Calculated properties

Task: estimate the MS-B86bl result for Cd₂Mg₄Se₃Te₃ (P3m1, No. 156).
Answer: me* 0.19 m_e

Task: estimate the TASK result for Ba₅Bi₂OTe (P4/mmm, No. 123).
Answer: me* 0.30 m_e

Task: estimate the HLE17 result for BiNS₂F₆ (Cmmm, No. 65) (remark: doubtful).
Answer: me* 3.84 m_e

Task: estimate the HSE06+D3(BJ) result for C10H10Br2N2 (P-1) (at 3 GPa).
Answer: me* 1.77 m_e

Task: estimate the DFT (PBEsol) result for Sr2NiWO6 (I4/m) (+2% uniaxial strain along [001]) (remark: doubtful).
Answer: me* 0.81 m_e

Task: estimate the rVV10 result for LiAuBr₂ (R3̄m, No. 166).
Answer: me* 0.41 m_e

Q: What does vdW-DF-cx give for LiCu2InTiSe4 (P-42m)?
A: The me* is 0.90 m_e.

Q: What does HLE17 give for Ba2CN2Cl2 (C2/m) (on the lattice of Eu2CN2Cl2)?
A: The me* is 1.48 m_e.